Computed values

Compound & Symmetry & Case & Functional & Remark & Energy of substitution [eV] \\
\hline
wolframite-type GaO$_{4}$Ta & - & Zn on the Ta site, site fraction 1/4 & r2SCAN-L & doubtful: it includes the strain energy of another functional's geometry & 10.72 \\
lithium silver bromide (LiAg$_{3}$Br$_{4}$) & I$\bar{4}$2m, no. 121 & Pb on the Li site, site fraction 1/4 & PBEsol & doubtful: it relaxed to a cell whose proportions differ from the given one's by over 8% & 3.27 \\
CdMgSSe & P4/mmm, no. 123 & Au on the Mg site, site fraction 1/8 & MS-PBEl & doubtful: it includes the strain energy of another functional's geometry & 4.00 \\
Mn2Fe9Co5 & P4/mmm & Ni substituting for Co (site 3 of 3), 1 in 10 & BEEF-vdW & doubtful: it includes the strain energy of another functional's geometry & 0.36 \\
CaZn4Ge3 & P4/mmm & Ga substituting for Ge (5-fold site), 1 in 12 & PBEsol & - & -0.23 \\
Zr5SnGe2 & Fmmm & Al substituting for Sn, 1 in 4 & r2SCAN+SOC & - & 0.85 \\
intermetallic MgZr$_{6}$Al & P4/mmm, no. 123 & Sn on the Al site, site fraction 1/4 & PBEsol & - & -0.54 \\
AlAsGa$_{3}$N$_{3}$ & Pm, no. 6 & Sn on the Ga site (site 4 of 6), site fraction 1/12 & LDA & doubtful: it includes the strain energy of another functional's geometry & 1.21 \\
intermetallic Sc$_{2}$AgGa$_{2}$ & C2/m, no. 12 & Zr on the Sc site (next to 4 Ag and 6 Ga), site fraction 1/12 & r2SCAN+rVV10 & - & 0.27 \\
1T-S$_{2}$Ti & - & Ir on the Ti site, site fraction 1/9 & r2SCAN+D3(BJ) & - & 3.77 \\
Ga4Al3P7 & Imm2 & Ge substituting for Ga (site 1 of 2), 1 in 8 & r2SCAN+D3(BJ)-ATM & - & 1.86 \\
titanium aluminum carbide (Ti$_{3}$AlC) & R$\bar{3}$m, no. 166 & S on the C site, site fraction 1/7 & r2SCAN+D3(BJ) & - & 0.79 \\
intermetallic Ba$_{2}$AgZn$_{4}$Al$_{3}$ & P$\bar{4}$m2, no. 115 & Pb on the Ag site, site fraction 1/4 & PET-OMat-S (machine-learned potential) & - & -0.22 \\
calcium zinc oxide (Ca$_{5}$ZnO$_{6}$) & C2/m, no. 12 & Bi on the Ca site (site 3 of 3), site fraction 1/20 & optB88-vdW & doubtful: it includes the strain energy of another functional's geometry & 6.49 \\
osmium bromide (OsBr$_{4}$) & Cmmm, no. 65 & Fe on the Os site, site fraction 1/6 & rev-vdW-DF2 & - & -1.29 \\
magnesium yttrium scandium selenide (MgYSc$_{4}$Se$_{8}$) & R3m, no. 160 & Cl on the Se site (next to 1 Mg and 3 Sc), site fraction 1/16 & MS-B86bl & doubtful: it includes the strain energy of another functional's geometry & 0.63 \\
Ti2Ni & Fd-3m & Ag substituting for Ni, 1 in 8 & r2SCAN+rVV10 & - & 1.38 \\
Co3N & P6322 & P substituting for N, 1 in 6 & LDA & doubtful: it includes the strain energy of another functional's geometry & 1.50 \\
intermetallic RuPd$_{7}$ & Fm$\bar{3}$m, no. 225 & Mo on the Ru site, site fraction 1/4 & HSE06 & doubtful: the cells may be in different spin or electronic states, so their differences needn't come from the stated change & -4.28 \\
BaAuZn2Ga & I4mm & Hf substituting for Ba, 1 in 5 & MACE-MPA-0 (machine-learned potential) & - & 1.76 \\
intermetallic Mg$_{3}$Ga & Pmmn, no. 59 & Hg on the Ga site, site fraction 1/8 & HSE06 & - & -0.39 \\
AlAs$_{4}$In$_{5}$Sb$_{2}$ & P1, no. 1 & Sn on the Sb site (next to 1 Al and 3 In), site fraction 1/4 & HSE06 & doubtful: it includes the strain energy of another functional's geometry & 1.14 \\
potassium tantalum tin oxide (K$_{2}$TaSnO$_{6}$) & Fm$\bar{3}$m, no. 225 & Sb on the Sn site, site fraction 1/4 & vdW-DF-cx & doubtful: it includes the strain energy of another functional's geometry & -0.32 \\
TeO3 & P6322 & Ta substituting for Te, 1 in 12 & r2SCAN+D3(BJ)-ATM & - & -5.87 \\
CdI2-type S$_{2}$Si & P$\bar{3}$m1, no. 164 & Ni on the Si site, site fraction 1/9 & LDA & doubtful: it includes the strain energy of another functional's geometry & 0.64 \\
HfS$_{3}$Se$_{5}$Sn$_{3}$ & P3m1, no. 156 & As on the S site (site 3 of 3), site fraction 1/9 & rVV10 & - & 1.55 \\
KPbF2Br & C2/c & Ba substituting for K, 1 in 6 & r²SCAN & - & -0.27 \\
CsRbAg2HfSe4 & P2 & Ta substituting for Hf, 1 in 4 & MS0 & doubtful: it includes the strain energy of another functional's geometry & 2.96 \\
Mo7RuN8 & P3m1 & C substituting for N (site 4 of 4), 1 in 16 & r²SCAN & - & 1.05 \\
intermetallic Cs$_{2}$Rb$_{2}$HgBi$_{2}$ & R$\bar{3}$m, no. 166 & Te on the Bi site, site fraction 1/8 & r²SCAN & - & -0.68 \\
titanium tantalum gallium nitride (Ti$_{3}$TaGa$_{2}$N$_{2}$) & P3m1, no. 156 & Sn on the Ga site (next to 6 Ga and 6 Ti), site fraction 1/8 & PBEsol & - & 0.30 \\
intermetallic Ni$_{6}$Ga$_{8}$Al & R$\bar{3}$, no. 148 & Zn on the Ga site (6-fold site), site fraction 1/16 & HSE06 & - & 0.47 \\